First-principles data

compound	theory	remark	energy change on dissociation at 0 K [eV]
the gas-phase dissociation IrH(PF3)2⁺ → IrH(PF3) + PF3⁺	ωB97M-V//ωB97X-D3(BJ)	not checked against measurements	5.50